Calculated properties

intermetallic V6IrGa in Pm-3
functional: r²SCAN
volume: 13.4 Å^3/atom

Hf3Cl10 in P-1
functional: r2SCAN+rVV10
volume: 28.2 Å^3/atom

Th2Se4SCl in Pmm2
functional: r2SCAN+rVV10
volume: 27.3 Å^3/atom

Li3Co5O10 in C2/m
functional: r2SCAN+U
volume: 8.9 Å^3/atom